DFT results

Calculations on the HgZnS (Hg content 37.5%)/InGaP (In content 37.5%) heterojunction grown on Ge(110) with HSE06 + spin-orbit coupling yield a valence band discontinuity ΔEv (positive if higher in Hg0.375Zn0.625S) of -0.616 eV, a calculated bandgap of Hg0.375Zn0.625S of 1.799 eV and a calculated bandgap of In0.375Ga0.625P of 1.941 eV.

With r²SCAN+rVV10, we obtain for the TbMg (100)/MoO3 (100) interface a shortest interfacial contact distance of 1.97 angstrom and an interface dipole of -3.52 eV.

Calculations on I4/mmm Ca4P2O(001) on P213 RuSi(100) with r²SCAN+rVV10 yield a work of separation of 2.27 J/m^2, a shortest interfacial contact distance of 2.41 angstrom and an interface dipole of -1.61 eV.

Calculations on ScRh3 in contact with GaN (000-1) with r²SCAN with HSE06 band edges (remark: this method failed its lab check) yield a Schottky barrier Φn of -0.07 eV and a Schottky barrier Φp of 3.22 eV.

Calculations on Zr5Te4 in contact with 6H-SiC (000-1) with r2SCAN yield an areal energy density of the interface of 1.75 J/m^2.

With r²SCAN+rVV10 with HSE06 band edges, we obtain for Ir (110) on a KrF2 (101) substrate (remark: this method failed a lab check: a barrier's change between two metals on one substrate) a Schottky barrier Φn of 1.13 eV and a Schottky barrier Φp of 3.51 eV.

Calculations on the Pd impurity in Ir at T = 500 K with r2SCAN yield a free energy of grain boundary segregation of -0.341 eV, a minimum segregation energy of -0.582 eV and a volume change per dissolved impurity atom of 0.523 Å^3.

Calculations on Mo (110) on a Sr2GeSe4 (100) substrate with r²SCAN+rVV10 with HSE06 band edges (remark: this method failed a lab check: a barrier's change between two metals on one substrate) yield a Schottky barrier Φn of 0.70 eV and a Schottky barrier Φp of 1.94 eV.

With r²SCAN+rVV10 with HSE06 band edges, we obtain for LiZn (100) on a HfGeO4 (001) substrate (remark: this method failed a lab check: a barrier's change between two metals on one substrate) a Schottky barrier Φn of 1.18 eV and a Schottky barrier Φp of 5.06 eV.

With r²SCAN with HSE06 band edges, we obtain for the a-ZrO2/largely disordered Cd3Ni interface, with 4.5 interfacial O atoms per nm² (remark: a learned potential made the glass; doubtful) a Schottky barrier Φp of 3.072 eV.

With HSE06 + spin-orbit coupling, we obtain for the InAlAs (In content 43.75%)/InGaP (In content 93.75%) heterojunction grown on InP(001) a conduction band discontinuity ΔEc (positive if higher in In0.9375Ga0.0625P) of -0.310 eV, a valence band discontinuity ΔEv (positive if higher in In0.4375Al0.5625As) of 0.147 eV, a calculated bandgap of In0.4375Al0.5625As of 1.528 eV and a calculated bandgap of In0.9375Ga0.0625P of 1.365 eV.

With r²SCAN+rVV10, we obtain for the Sn (110)/ScNiBi (110) interface (remark: this method failed a lab check: work of separation) a work of separation of 1.70 J/m^2.

With r²SCAN+rVV10, we obtain for the Fe2B (101)/ThSe (100) interface a work of separation of 2.07 J/m^2, a shortest interfacial contact distance of 2.43 angstrom and a junction contact potential of 1.56 eV.

With r²SCAN with HSE06 band edges, we obtain for NbCr2 on InAlP2(110) (remark: this method failed its lab check) a Schottky barrier Φn of 0.87 eV and a Schottky barrier Φp of 1.36 eV.

With r²SCAN+rVV10 with HSE06 band edges, we obtain for the SrTe (100)/SrMg2N2 (0001) interface a valence band discontinuity ΔEv (positive if higher in SrTe) of -0.48 eV and a conduction band discontinuity ΔEc (positive if higher in SrTe) of -1.23 eV.

Calculations on Pm-3m TmMg(100) on P-3m1 SrMg2As2(0001) with r²SCAN+rVV10 with HSE06 band edges (remark: this method failed a lab check: a barrier's change between two metals on one substrate; 4f levels left out) yield a Schottky barrier Φn of 0.34 eV and a Schottky barrier Φp of 1.52 eV.

With a dielectric-dependent hybrid + spin-orbit coupling, we obtain for BaHf0.5Ti0.5O3/PbHfO3 on BaHf0.5Ti0.5O3(001) (remark: this method failed a lab check: barrier for electrons) a conduction band discontinuity ΔEc (positive if higher in PbHfO3) of 0.140 eV.

With r²SCAN+rVV10, we obtain for the MgF2 (100)/Ca3SnO (110) interface a work of separation of 0.59 J/m^2, a shortest interfacial contact distance of 2.21 angstrom and an interface dipole of 1.41 eV.

With r²SCAN+rVV10 with HSE06 band edges, we obtain for Cu2GeTe3 (010) on an orthorhombic BaTiO3 (100) substrate (remark: this method failed a lab check: a barrier's change between two metals on one substrate) a Schottky barrier Φn of 2.13 eV and a Schottky barrier Φp of 1.39 eV.

With HSE06 + spin-orbit coupling, we obtain for the GaPSb (Sb content 93.75%)/AlPSb (Sb content 87.5%) heterojunction grown on InP(001) a conduction band discontinuity ΔEc (positive if higher in AlP0.125Sb0.875) of -0.064 eV, a valence band discontinuity ΔEv (positive if higher in GaP0.0625Sb0.9375) of 0.513 eV, a calculated bandgap of GaP0.0625Sb0.9375 of 0.714 eV and a calculated bandgap of AlP0.125Sb0.875 of 1.163 eV.

Calculations on Fm-3m Cu(111) on Cmcm SnSe(010) with r²SCAN+rVV10 with HSE06 band edges (remark: this method failed a lab check: a barrier's change between two metals on one substrate) yield a Schottky barrier Φn of 0.24 eV and a Schottky barrier Φp of 0.25 eV.

With r²SCAN+rVV10, we obtain for the La2Si2O7 (001)/BeO (10-10) interface a work of separation of 1.32 J/m^2, a shortest interfacial contact distance of 1.66 angstrom and an interface dipole of -1.21 eV.

With r²SCAN+rVV10, we obtain for Ca (001)/AlN (10−10) a separation between the metal and substrate slabs of 1.84 angstrom.

With r²SCAN+rVV10, we obtain for I-42d CuAlTe2(110) on F-43m InAs(110) (remark: this method missed its lab check) a conduction band discontinuity ΔEc (positive if higher in CuAlTe2) of 1.83 eV.

Calculations on NbRh3 in contact with CdTe (001) with r²SCAN with HSE06 band edges (remark: this method failed its lab check) yield a Schottky barrier Φn of 0.45 eV and a Schottky barrier Φp of 0.79 eV.

With HSE06 + spin-orbit coupling, we obtain for In0.0625Al0.9375As0.0625P0.9375/GaAs on In0.25Al0.75P(001) a conduction band discontinuity ΔEc (positive if higher in GaAs) of 0.351 eV, a valence band discontinuity ΔEv (positive if higher in In0.0625Al0.9375As0.0625P0.9375) of -1.038 eV, a calculated bandgap of In0.0625Al0.9375As0.0625P0.9375 of 2.073 eV and a calculated bandgap of GaAs of 1.386 eV.

Calculations on BaSi in contact with Si (100), with interfacial Ga with r2SCAN yield an areal energy density of the interface of 0.36 J/m^2.

With r2SCAN, we obtain for NiZn on ZnO(10-10) an areal energy density of the interface of 1.22 J/m^2.

With r²SCAN+rVV10 with HSE06 band edges, we obtain for the YNiSb (110)/TiS2 (0001) interface a valence band discontinuity ΔEv (positive if higher in YNiSb) of 0.18 eV and a conduction band discontinuity ΔEc (positive if higher in YNiSb) of -0.04 eV.

With r2SCAN, we obtain for ScNi2Ga in contact with Si (111) an areal energy density of the interface of -0.18 J/m^2.

With r²SCAN+rVV10, we obtain for monolayer Mo0.25W0.75Te2 stacked on monolayer HfSe2 (remark: unreliable, as it has next to no gap) an interlayer adhesion energy of 15.58 meV Å⁻², a separation between the two sheets of 3.668 angstrom and an interface dipole of -0.135 eV.

With r²SCAN+rVV10 with HSE06 band edges, we obtain for TiSi2 (111) [Fddd] on a Ba5Sb4 (001) substrate (remark: this method failed a lab check: a barrier's change between two metals on one substrate) a Schottky barrier Φn of 0.44 eV and a Schottky barrier Φp of 0.28 eV.